Simulation summary

DFT (r2SCAN) predicts that a Sb dopant on a Ga site in non-crystalline Ga40O60 (mean over sites, Fermi level at the valence band's top, against rhombohedral Sb and α-Ga) (remark: the same calculation in HSE06 failed its lab check; a learned potential made the glass) has a formation energy (charge +2) of -0.69 eV, a formation energy (charge +1) of 1.37 eV, a formation energy (charge 0) of 2.79 eV and a formation energy (charge -1) of 6.65 eV. DFT (r2SCAN) gives a sodium interstitial defect in melt-quenched amorphous InGaZnO (atomic ratio In:Ga:Zn:O = 14.3:14.3:14.3:57.1) (mean over sites, Fermi level at the valence band's top, against bcc Na) (remark: the same calculation in HSE06 failed its lab check; a learned potential made the glass) a formation energy (charge +1) of -3.15 eV. DFT (r2SCAN) gives an As dopant on a Si site in non-crystalline Zr16.67Si16.67O66.67 (mean over sites, Fermi level at the valence band's top, against black As and Si) (remark: the same calculation in HSE06 failed its lab check; a learned potential made the glass) a formation energy (charge +1) of 3.41 eV, a formation energy (charge 0) of 6.39 eV and a formation energy (charge -1) of 7.67 eV. hybrid DFT (HSE06) predicts that a F dopant on a N site in non-crystalline Si42.86N57.14 (mean over sites, Fermi level at the valence band's top, against F2 molecules and N2 molecules) (remark: this method failed its lab check in oxides; a learned potential made the glass; a lower structure may be missing) has a formation energy (charge +2) of -2.81 eV and a formation energy (charge 0) of -0.61 eV. DFT (r2SCAN) gives a Eu dopant on an In site in non-crystalline In40O60 (mean over sites, Fermi level at the valence band's top, against distorted bcc Eu and tetragonal In) (remark: the same calculation in HSE06 failed its lab check; a learned potential made the glass) a formation energy (charge +1) of -3.05 eV and a formation energy (charge 0) of -3.00 eV. DFT (r2SCAN) gives a Fe interstitial in non-crystalline Al40O60 (mean over sites, Fermi level at the valence band's top, against bcc Fe) (remark: the same calculation in HSE06 failed its lab check; a learned potential made the glass) a formation energy (charge +3) of -2.82 eV, a formation energy (charge +2) of -2.31 eV, a formation energy (charge +1) of 0.29 eV and a formation energy (charge 0) of 4.12 eV. DFT (r2SCAN) gives an I dopant on an O site in non-crystalline Zr33.33O66.67 (mean over sites, Fermi level at the valence band's top, against solid I2 and O2 molecules) (remark: the same calculation in HSE06 failed its lab check; a learned potential made the glass) a formation energy (charge +1) of 4.24 eV, a formation energy (charge 0) of 7.76 eV and a formation energy (charge -1) of 11.52 eV. hybrid DFT (HSE06) gives a missing O atom in non-crystalline Hf16.67Si16.67O66.67 (mean over sites, Fermi level at the valence band's top, against O2 molecules) (remark: this method failed its lab check; a learned potential made the glass) a formation energy (charge +2) of -1.65 eV, a formation energy (charge +1) of 2.51 eV, a formation energy (charge 0) of 5.40 eV, a formation energy (charge -1) of 10.86 eV and a formation energy (charge -2) of 16.23 eV. DFT (r2SCAN) predicts that an In dopant on a Ge site in non-crystalline Ge33.33O66.67 (mean over sites, Fermi level at the valence band's top, against tetragonal In and Ge) (remark: the same calculation in HSE06 failed its lab check; a learned potential made the glass) has a formation energy (charge 0) of 2.71 eV and a formation energy (charge -1) of 3.78 eV. DFT (r2SCAN) predicts that interstitial B in amorphous HfAl2O5 (mean over sites, Fermi level at the valence band's top, against α-rhombohedral B) (remark: the same calculation in HSE06 failed its lab check; a learned potential made the glass) has a formation energy (charge +3) of -7.00 eV, a formation energy (charge +2) of -3.54 eV and a formation energy (charge +1) of -0.95 eV. DFT (r2SCAN) predicts that interstitial H in amorphous Si2N2O (mean over sites, Fermi level at the valence band's top, against H2 molecules) (remark: the same calculation in HSE06 failed its lab check in oxides; a learned potential made the glass) has a formation energy (charge +1) of -1.50 eV, a formation energy (charge 0) of 1.05 eV and a formation energy (charge -1) of 2.56 eV. hybrid DFT (HSE06) gives a H interstitial in non-crystalline Ti33.33O66.67 (mean over sites, Fermi level at the valence band's top, against H2 molecules) (remark: this method failed its lab check; a learned potential made the glass) a formation energy (charge +1) of -3.65 eV.